First-principles data

Compound  Space group  Functional  Result
C11H12Au2Cl8N2  Ima2, No. 46  r2SCAN+rVV10  number of 2p electrons per nitrogen atom in filled states 3.0; N 2p-band center vs. VBM (occupied states) -6.39 eV; number of 1s electrons per hydrogen atom in filled states 0.7; H 1s-band center vs. VBM (occupied states) -5.66 eV; number of 5d electrons per gold atom in filled states 9.0; Au 5d-band center vs. VBM (occupied states) -3.45 eV
TbCuAl  P-62m  DFT-r2SCAN  number of 5d electrons per terbium atom in filled states 2.3; normalized first moment of the occupied Tb 5d projected density of states about E_F -2.16 eV; number of 3d electrons per copper atom in filled states 9.7; normalized first moment of the occupied Cu 3d projected density of states about E_F -3.49 eV; number of 3p electrons per aluminum atom in filled states 2.5; normalized first moment of the occupied Al 3p projected density of states about E_F -2.50 eV
lanthanum platinum germanide (LaPt2Ge2)  P2_1/m, No. 11  DFT-r2SCAN  number of 5d electrons per lanthanum atom in filled states 2.1; normalized first moment of the occupied La 5d projected density of states about E_F -2.87 eV; number of 4f electrons per lanthanum atom in filled states 0.2; normalized first moment of the occupied La 4f projected density of states about E_F -2.22 eV; number of 5d electrons per platinum atom in filled states 8.9; normalized first moment of the occupied Pt 5d projected density of states about E_F -3.88 eV
PdIrVS4  Imma  DFT-r2SCAN  number of 3p electrons per sulfur atom in filled states 4.5; normalized first moment of the occupied S 3p projected density of states about E_F -4.26 eV
yttrium indium tungsten oxide (YInWO6)  P4_2nm, No. 102  DFT-r2SCAN  number of 5d electrons per tungsten atom in filled states 3.0; W 5d-band center vs. VBM (occupied states) -4.37 eV; number of 2p electrons per oxygen atom in filled states 4.9; O 2p-band center vs. VBM (occupied states) -2.38 eV
rhodium gold germanide (Rh3AuGe4)  Pm, No. 6  DFT-r2SCAN  number of 4d electrons per rhodium atom in filled states 8.4; normalized first moment of the occupied Rh 4d projected density of states about E_F -3.01 eV; number of 5d electrons per gold atom in filled states 9.5; normalized first moment of the occupied Au 5d projected density of states about E_F -5.66 eV; number of 4s electrons per germanium atom in filled states 1.4; normalized first moment of the occupied Ge 4s projected density of states about E_F -9.16 eV
francium niobium fluoride (Fr3NbF8)  I-42m, No. 121  DFT-r2SCAN  number of 4d electrons per niobium atom in filled states 2.1; Nb 4d-band center vs. VBM (occupied states) -3.60 eV; number of 2p electrons per fluorine atom in filled states 5.6; F 2p-band center vs. VBM (occupied states) -1.79 eV
Ni14IrZn intermetallic  Amm2, No. 38  DFT-r2SCAN  number of 3d electrons per nickel atom in filled states 8.8; normalized first moment of the occupied Ni 3d projected density of states about E_F -2.25 eV; number of 5d electrons per iridium atom in filled states 8.2; normalized first moment of the occupied Ir 5d projected density of states about E_F -3.54 eV; number of 3d electrons per zinc atom in filled states 9.9; normalized first moment of the occupied Zn 3d projected density of states about E_F -7.52 eV
Ba2IrGaN  P4/mmm  r2SCAN+rVV10  number of 4p electrons per gallium atom in filled states 2.4; normalized first moment of the occupied Ga 4p projected density of states about E_F -0.99 eV; number of 2p electrons per nitrogen atom in filled states 4.2; normalized first moment of the occupied N 2p projected density of states about E_F -4.77 eV
yttrium bismuth sulfide (Y3BiS6)  R-3, No. 148  r2SCAN+rVV10  number of 4d electrons per yttrium atom in filled states 1.7; number of 6s electrons per bismuth atom in filled states 2.0; Bi 6s-band center vs. VBM (occupied states) -9.73 eV; number of 6p electrons per bismuth atom in filled states 2.1; number of 3p electrons per sulfur atom in filled states 4.8; S 3p-band center vs. VBM (occupied states) -2.32 eV
CaMgPtGa intermetallic  C2/m, No. 12  DFT-r2SCAN  number of 5d electrons per platinum atom in filled states 9.3; normalized first moment of the occupied Pt 5d projected density of states about E_F -3.49 eV; number of 4s electrons per gallium atom in filled states 1.4; normalized first moment of the occupied Ga 4s projected density of states about E_F -6.25 eV; number of 4p electrons per gallium atom in filled states 2.5; normalized first moment of the occupied Ga 4p projected density of states about E_F -2.90 eV
C6H14N8O4S2  C2/c, No. 15  r2SCAN+rVV10  number of 2p electrons per carbon atom in filled states 1.8; C 2p-band center vs. VBM (occupied states) -6.31 eV; number of 1s electrons per hydrogen atom in filled states 0.5; H 1s-band center vs. VBM (occupied states) -8.02 eV; number of 2p electrons per oxygen atom in filled states 4.7; O 2p-band center vs. VBM (occupied states) -3.08 eV